Computed values

We ran AK13 on orthorhombic CsCuCdS$_2$ (Cmme) and found that its directionally averaged hole effective mass (harmonic mean) is 2.129 m0.
We ran HSE06 on triclinic RbCdAsBr$_3$Cl$_3$ (P1) (remark: doubtful) and found that its directionally averaged hole effective mass (harmonic mean) is 5.177 m0.